Simulation summary

## polar orthorhombic (Pca21) Hf0.5Zr0.5O2 with Gd on 12.5% of the cation sites and compensating vacancies on 3.12% of the O sites, (111) film at -2% biaxial strain, one quasi-random Hf14Zr14Gd4O62 cell
r2SCAN+rVV10 results
density: 8.286 g/cm³
effective polar phonon frequency: 301 cm-1

## amorphous gallium-zinc oxide (1:2 Ga:Zn), Ga atom (bonded to 4 O; 3.02 Å from the defect) at interstitial H (charge -1; as a hydroxyl; nearest metals Zn at 2.4 Å, Ga at 2.4 Å, Zn at 2.4 Å, Zn at 2.7 Å and Zn at 2.7 Å)
r2SCAN results
remark: not checked against measurements; a learned potential made the glass; metals trap two of the electrons, and in HSE06 such forms are almost never as stable as charge +1; without the cell's charged background, about 0.2 eV higher per unit of positive charge; with the core hole its sign may differ
initial-state Ga 1s binding-energy shift (relative to its element's mean in the defect-free film): 0.06 eV
initial-state Ga 1s binding-energy shift (relative to the same atom without the defect): 0.10 eV

## 4H-SiC(0001), with one H on each top Si atom, after replacing 6.1 H per nm² by F, removal of one surface atom as SiF4(g), 0.98 nm² cell
HSE06//r2SCAN+rVV10 results
remark: not checked against measurements; an upper bound; on the hexagonally stacked one of this polytype's two terraces
removal energy (at the easiest site found, with any ligands taken from the surface): 8.82 eV

## SiH2(NMe2)2 adsorbed on β-Si3N4(0001) with 6.0 NH2 and 6.0 NH per nm², coverage 0.67 per nm², intact
HSE06-D3//r2SCAN+rVV10 results
remark: not checked against measurements
adsorption energy (negative if bound): -0.59 eV